Calculated properties

Sr2SnSb2 (P4/mbm), (100) surface, 8.2 Å film
functional: DFT (PBEsol)
surface energy: 0.57 J/m²

TaNb3Mo (010) (P-1), 10.3 Å thick
functional: r2SCAN meta-GGA
surface energy: 2.56 J/m²

Au3Ag3Al2 (10-10) (P-62m), 6.3 Å thick
functional: EAM (force field)
surface energy: 1.00 J/m²

La2Y2Ge2O (I4/mmm), (100) surface, 11.3 Å film
functional: HISS
remark: doubtful: it includes the strain energy of another functional's geometry
surface energy: 1.09 J/m²

MoGeSi (100) (P4/nmm), 5.1 Å thick
functional: HISS
remark: doubtful: it includes the strain energy of another functional's geometry
surface energy: 2.32 J/m²

Ni2InGa2 (0001) (P-3m1), 9.7 Å thick
functional: r2SCAN+rVV10
surface energy: 1.72 J/m²

Rb3AuSn4 (100) (Pmmn), 14.1 Å thick
functional: DFT-LDA
remark: doubtful: it includes the strain energy of another functional's geometry
surface energy: 0.32 J/m²

CrNi4 (001) (I4/m), 5.2 Å thick
functional: DFT (PBEsol)
surface energy: 2.85 J/m²

Pd2ZnIn (110) (Fm-3m), 11.1 Å thick
functional: MACE-MPA-0 (machine-learned potential)
surface energy: 0.86 J/m²

Cd4ZnO5 (R3m), (11-20) surface, 3.5 Å film
functional: DFT (PBEsol)
surface energy: 0.56 J/m²

LaNi3Zn2 (Cmcm), (110) surface, 18.4 Å film
functional: HSE06 hybrid DFT
remark: doubtful: it includes the strain energy of another functional's geometry
surface energy: 1.19 J/m²

LaRhGe2 (001) (Cmcm), 6.5 Å thick
functional: r2SCAN meta-GGA
surface energy: 1.12 J/m²